Computed values

Formula & Symmetry & Method & Result \\
\hline
Ca2Al2O5 & Ima2 & DFT-HSE06 & theoretical lowest direct bandgap 5.31 eV \\
TlTeI$_3$ & P2$_1$/c, monoclinic & HSEsol & theoretical lowest direct bandgap 1.82 eV; mass density 5.81 g/cm3; energy relative to competing phases 51 meV per atom \\